Computed values

## a-SiO2 surface at a coverage of 4.1 OH/nm², band of the O-C stretch of CH2 bonded to C and O (mixed with the C-C stretch of CH3 bonded to C; one mode per cell) at the reacting site after the step O-H* + SiMe3(OEt) → O-SiMe2(OEt)* + CH4, 1.5 nm² cell
GGA-PBEsol results
remark: not checked against measurements; one small patch, and a learned potential made the glass; the product may have lower forms; rough, from few k-points
IR band intensity per simulation cell (sum over both field directions parallel to the surface): 320 km/mol